tetragonal La2FeAlO6 (#123)
functional: SevenNet-0 (machine-learned potential)
cell volume per atom: 11.7 Å3/atom

rhombohedral MgCdSSe (#160), ε_[0001] = +1.2%, uniaxial
functional: PET-OMat-S (machine-learned potential)
cell volume per atom: 26.6 Å3/atom

rhombohedral TiIn3O6 (#146), ε_[11-20] = +1.2%, uniaxial
functional: SevenNet-l3i5 (machine-learned potential)
cell volume per atom: 12.8 Å3/atom

trigonal ordered Ga0.5Al0.5N (#156), -1% (11-20) biaxial strain
functional: PBE+D3
cell volume per atom: 11.0 Å3/atom